Calculated properties

We ran harmonic transition-state theory on optB88-vdW//rev-vdW-DF2 on the reaction star-C4* → CCC* + C* on Al/Ir-terminated IrAl(110) (star-C4: three bare carbon atoms around a fourth) (remark: the same calculation in rev-vdW-DF2 missed its lab check on barriers) and found that its log10 of the forward rate constant in s⁻¹ (200 °C) is 5.9, its log10 of the forward rate constant in s⁻¹ (300 °C) is 7.2, its log10 of the forward rate constant in s⁻¹ (400 °C) is 8.1 and its log10 of the backward rate constant in s⁻¹ (300 °C, per site at unit coverages) is 0.0.
When the conversion of adsorbed CH3NC(CH2)O and adsorbed oxygen into adsorbed CH3NC(CH)O and adsorbed OH on Ru(10-11) is calculated with harmonic transition-state theory on r²SCAN+rVV10//rev-vdW-DF2 (remark: the same calculation in rev-vdW-DF2 missed its lab check on barriers), the log10 of the forward rate constant in s⁻¹ (200 °C, per site at unit coverages) is -1.3, the log10 of the forward rate constant in s⁻¹ (300 °C, per site at unit coverages) is 1.2, the log10 of the forward rate constant in s⁻¹ (400 °C, per site at unit coverages) is 3.1 and the log10 of the backward rate constant in s⁻¹ (300 °C, per site at unit coverages) is 4.5.
When the reaction Al(Me-amd)(C2H5)2* → Al(C2H5)2* + Me-amd* on Al-terminated RuAl(100) (Me-amd: N,N'-dimethylacetamidinate) is calculated with harmonic transition-state theory on optB88-vdW//rev-vdW-DF2 (remark: the same calculation in rev-vdW-DF2 missed its lab check on barriers), the log10 of the forward rate constant in s⁻¹ (200 °C) is 7.5, the log10 of the forward rate constant in s⁻¹ (300 °C) is 8.5, the log10 of the forward rate constant in s⁻¹ (400 °C) is 9.3, the log10 of the backward rate constant in s⁻¹ (300 °C, per site at unit coverages) is 7.7 and the log10 of the reaction probability per collision from the gas (300 °C) is 0.0.
When the reaction CH2CHCHCHO* → CH2CHCHCO* + H* on Ir(211) is calculated with harmonic transition-state theory on RPBE//rev-vdW-DF2, the log10 of the forward rate constant in s⁻¹ (200 °C) is 7.1, the log10 of the forward rate constant in s⁻¹ (300 °C) is 8.2, the log10 of the forward rate constant in s⁻¹ (400 °C) is 8.9 and the log10 of the backward rate constant in s⁻¹ (300 °C, per site at unit coverages) is 5.5.
We ran harmonic transition-state theory on rev-vdW-DF2 on the SiH3SiH2* fragmentation step giving SiH3* + SiH2* on an Mo(321) slab (remark: this method missed its lab check on barriers; an adsorbate has partly split; the barrier may be far too high, as the path may not begin at the reactant's lowest pose) and found that its log10 of the forward rate constant in s⁻¹ (200 °C) is 5.4, its log10 of the forward rate constant in s⁻¹ (300 °C) is 6.7 and its log10 of the forward rate constant in s⁻¹ (400 °C) is 7.6.
When the dissociation of BOC(CH3)(CHC(CH3)(O))* into acac* and B* on Rh(111) (acac: acetylacetonate) is calculated with harmonic transition-state theory on RPBE//rev-vdW-DF2 (remark: a much lower path may exist), the log10 of the forward rate constant in s⁻¹ (200 °C) is -4.1, the log10 of the forward rate constant in s⁻¹ (300 °C) is -1.1, the log10 of the forward rate constant in s⁻¹ (400 °C) is 1.0 and the log10 of the backward rate constant in s⁻¹ (300 °C, per site at unit coverages) is 7.8.
We ran harmonic transition-state theory on RPBE//rev-vdW-DF2 on the reaction Mo(NH)Cl4* → Mo(NH)Cl3* + Cl* on Mo/N-terminated β-Mo2N(001) and found that its log10 of the forward rate constant in s⁻¹ (200 °C) is 11.0, its log10 of the forward rate constant in s⁻¹ (300 °C) is 11.3 and its log10 of the forward rate constant in s⁻¹ (400 °C) is 11.6.
We ran harmonic transition-state theory on rev-vdW-DF2 on scission of CH3C(CH)CH3* into CH3C(C)CH3* and H* on γ-TiAl(110) terminated by Al (remark: this method missed its lab check on barriers) and found that its log10 of the forward rate constant in s⁻¹ (200 °C) is 10.8, its log10 of the forward rate constant in s⁻¹ (300 °C) is 11.3, its log10 of the forward rate constant in s⁻¹ (400 °C) is 11.7 and its log10 of the backward rate constant in s⁻¹ (300 °C, per site at unit coverages) is 5.8.
We ran harmonic transition-state theory on rev-vdW-DF2 on the reaction N(CH3)2(a) → CH3NCH2(a) + H(a) on δ-Ni2Si(100), Ni termination, b < a < c axis convention (remark: this method missed its lab check on barriers) and found that its log10 of the forward rate constant in s⁻¹ (200 °C) is 6.6, its log10 of the forward rate constant in s⁻¹ (300 °C) is 7.8, its log10 of the forward rate constant in s⁻¹ (400 °C) is 8.7 and its log10 of the backward rate constant in s⁻¹ (300 °C, per site at unit coverages) is 8.5.
We ran harmonic transition-state theory on r²SCAN+rVV10//rev-vdW-DF2 on the reaction CH3CHCH* → CH3CCH* + H* on Ni(111) (remark: the same calculation in rev-vdW-DF2 missed its lab check on barriers) and found that its log10 of the forward rate constant in s⁻¹ (200 °C) is 10.3, its log10 of the forward rate constant in s⁻¹ (300 °C) is 10.7, its log10 of the forward rate constant in s⁻¹ (400 °C) is 11.0 and its log10 of the backward rate constant in s⁻¹ (300 °C, per site at unit coverages) is 4.6.
When splitting of chemisorbed AlF2I into adsorbed AlF2 and an iodine adatom on Al-terminated Al3Ta(110) is calculated with harmonic transition-state theory on r²SCAN+rVV10//rev-vdW-DF2 (remark: the same calculation in rev-vdW-DF2 missed its lab check on barriers), the log10 of the forward rate constant in s⁻¹ (200 °C) is 6.0, the log10 of the forward rate constant in s⁻¹ (300 °C) is 7.3, the log10 of the forward rate constant in s⁻¹ (400 °C) is 8.1, the log10 of the backward rate constant in s⁻¹ (300 °C, per site at unit coverages) is 11.9 and the log10 of the reaction probability per collision from the gas (300 °C) is 0.0.
When SiClCH3* → CH3* + SiCl* on the Si-terminated ZrSi2(021) surface (c < a < b) is calculated with harmonic transition-state theory on rev-vdW-DF2 (remark: this method missed its lab check on barriers), the log10 of the forward rate constant in s⁻¹ (200 °C) is -1.7, the log10 of the forward rate constant in s⁻¹ (300 °C) is 0.8, the log10 of the forward rate constant in s⁻¹ (400 °C) is 2.5 and the log10 of the backward rate constant in s⁻¹ (300 °C, per site at unit coverages) is -4.1.